crystal	case	method	remark	result
adlayer of tmeda on Al/Co-terminated CoAl(110)	1.6 nm² cell, tmeda: tetramethylethylenediamine	RPBE//rev-vdW-DF2	not checked against measurements	integral adsorption energy per adsorbate at 0.6 nm⁻² (negative if bound) 0.17 eV; integral adsorption energy per adsorbate at 1.3 nm⁻² (negative if bound) 0.37 eV; integral adsorption energy per adsorbate at 1.9 nm⁻² (negative if bound) 0.45 eV
amorphous InGaZnO4 (a-InGaZnO4)	O atom (bonded to 2 In, 1 Ga and 1 Zn; to 2 In and 2 Ga without the defect; 3.10 Å from the defect) at an O vacancy (charge 0; the missing O was bonded to 1 In and 2 Ga; nearest metals Ga at 1.6 Å, Ga at 1.8 Å, In at 2.3 Å, Zn at 2.9 Å and Zn at 3.0 Å)	LAK on r2SCAN geometries	such values missed their lab check; a learned potential made the glass	nuclear quadrupole coupling constant C_Q of ¹⁷O -3.05 MHz